DFT results

DFT (LDA) predicts that charge-compensated Ho-doped tetragonal HfO2 (P42/nmc) with Ho on 6.25% of cation sites and vacancies on 1.56% of O sites (σ = 0, single SQS configuration, Hf30Ho2O63) (remark: not checked against measurements) has a shortest cell edge in the pseudocubic setting of 5.019 Å, a second-longest pseudocubic lattice parameter of 5.029 Å and a longest pseudocubic lattice constant of 5.082 Å.

DFT-r2SCAN predicts that antipolar orthorhombic (Pbca) HfO2 with Ce on 12.5% of the cation sites (clamped to the polar phase's (111) plane at +2% biaxial strain, in its own lowest orientation, one quasi-random Hf28Ce4O64 cell) (remark: not checked against measurements) has a shortest cell edge in the pseudocubic setting of 5.123 Å, a second-longest pseudocubic lattice parameter of 5.159 Å and a longest pseudocubic lattice constant of 5.316 Å.

DFT-r2SCAN gives Y-doped antipolar orthorhombic Pbca ZrO2 with 12.5% Y on the cation sites and 3.12% charge-compensating O vacancies on the O sites (epitaxial constraint: polar phase (001), biaxial strain -2%, orientation of lowest energy for this phase, 1 SQS, Zr28Y4O62) (remark: not checked against measurements) a shortest cell edge in the pseudocubic setting of 5.010 Å, a second-longest pseudocubic lattice parameter of 5.192 Å and a longest pseudocubic lattice constant of 5.309 Å.

DFT-r2SCAN gives antipolar orthorhombic (Pbca) ZrO2 with Al on 12.5% of the cation sites and compensating vacancies on 3.12% of the O sites (clamped to the polar phase's (111) plane at -2% biaxial strain, in its own lowest orientation, one quasi-random Zr28Al4O62 cell) (remark: not checked against measurements) a shortest cell edge in the pseudocubic setting of 4.994 Å, a second-longest pseudocubic lattice parameter of 5.045 Å and a longest pseudocubic lattice constant of 5.172 Å.

r2SCAN+rVV10 gives polar Pca2₁ Hf0.5Zr0.5O2 containing La on 12.5% of cation sites together with compensating O-site vacancies on 3.12% of O sites (epitaxial constraint: polar phase (001), biaxial strain -2%, orientation of lowest energy for this phase, 1 SQS, Hf14Zr14La4O62) (remark: not checked against measurements) a shortest cell edge in the pseudocubic setting of 5.009 Å, a second-longest pseudocubic lattice parameter of 5.182 Å and a longest pseudocubic lattice constant of 5.323 Å.

DFT-r2SCAN gives non-polar orthorhombic (Pbcn) HfO2 with N on 3.12% of the anion sites and compensating vacancies on 1.56% of the O sites (epitaxially constrained to the polar phase's -2% biaxially strained (001) plane, in its own most stable orientation, Hf32O61N2 cell) (remark: not checked against measurements) a shortest cell edge in the pseudocubic setting of 4.931 Å, a second-longest pseudocubic lattice parameter of 5.138 Å and a longest pseudocubic lattice constant of 5.751 Å.

DFT-HSE06 gives tetragonal (P42/nmc) HfO2 with Al on 6.25% of the cation sites, Gd on 6.25% of the cation sites and compensating vacancies on 3.12% of the O sites (stress-free, one quasi-random Hf28Al2Gd2O62 cell) (remark: not checked against measurements; the tetragonal cell is distorted, and is tetragonal only on average) a shortest cell edge in the pseudocubic setting of 5.094 Å, a second-longest pseudocubic lattice parameter of 5.097 Å and a longest pseudocubic lattice constant of 5.155 Å.

DFT (LDA) predicts that antipolar orthorhombic (Pbca) ZrO2 with La on 6.25% of the cation sites and compensating vacancies on 1.56% of the O sites (clamped to the polar phase's (111) plane at +1% biaxial strain, in its own lowest orientation, one quasi-random Zr30La2O63 cell) (remark: not checked against measurements) has a shortest cell edge in the pseudocubic setting of 5.040 Å, a second-longest pseudocubic lattice parameter of 5.088 Å and a longest pseudocubic lattice constant of 5.254 Å.